According to PBEsol, a two-dimensional crystal of VSSe has a mean distance to the nearest neighbour of 2.382 Å, a height between the outermost atoms of 3.218 Å, a lattice constant a of 3.198 Å, a lattice constant b of 5.540 Å and a mean distance from the V site to its 6 nearest neighbours of 2.407 Å. At the PBE+D3(BJ) level, a two-dimensional crystal of ordered MoSe0.5Te1.5 (+3% biaxial strain in its plane) shows a mean distance to the nearest neighbour of 2.671 Å, a height between the outermost atoms of 10.13 Å, a shortest distance from Te to its first shell of neighbours of 2.691 Å and a longest distance from Te to its first shell of neighbours of 2.872 Å. According to PBEsol, rock salt KI (-1.5% uniaxial strain along [110], other dimensions held) has a mean distance to the nearest neighbour of 3.481 Å, a shortest distance from K to its first shell of neighbours of 3.481 Å and a longest distance from K to its first shell of neighbours of 3.507 Å. At the PBE level, tetragonal zirconium oxide (ZrO2) (P4_2/nmc) (remark: doubtful) shows a mean distance to the nearest neighbour of 2.080 Å and a mean distance from the Zr site to its 4 nearest neighbours of 2.080 Å. At the PBE level, orthorhombic CuInPI (I2_12_12_1) (+3% shear strain between [010] and [001]) shows a mean distance to the nearest neighbour of 2.457 Å, a shortest distance from I to its first shell of neighbours of 2.806 Å and a longest distance from I to its first shell of neighbours of 3.070 Å. At the PBEsol level, monoclinic ordered Cd0.5Zn0.5S (C2/m) (on the lattice of CuZnS2) shows a mean distance to the nearest neighbour of 2.272 Å and a mean distance from the Cd site to its 4 nearest neighbours of 2.415 Å. At the PBEsol level, α-Si3N4 (P31c) (-1.5% biaxial strain in the (11-20) plane, other dimensions held) shows a mean distance to the nearest neighbour of 1.716 Å, a shortest distance from Si to its first shell of neighbours of 1.707 Å and a longest distance from Si to its first shell of neighbours of 1.737 Å. At the r2SCAN level, tetragonal SrSnO3 (I4/mcm) (+3% biaxial strain in the (100) plane, other dimensions held) shows a mean distance to the nearest neighbour of 2.203 Å, a shortest distance from Sn to its first shell of neighbours of 2.075 Å and a longest distance from Sn to its first shell of neighbours of 2.122 Å.